* NiSn, thin (11-20)-oriented layer, ~14 Å thick, outermost Sn replaced by Al: HSE (remark: doubtful) density of states within about 0.2 eV of the Fermi level 0.307 states/eV per atom
* Ba8Au2P(100) surface (C2/m, monoclinic), thickness t = 13.2 Å: HSE work function 2.42 eV
* Ta2Cr (I4/mmm): HISS density of states within about 0.2 eV of the Fermi level 0.768 states/eV per atom, mean Fermi velocity 4.661 10⁵ m/s
* tungsten tetraboride (P63/mmc, hexagonal), neutral interstitial H, 40-atom supercell: GGA-PBEsol density of states within about 0.4 eV of the Fermi level 0.097 states/eV per atom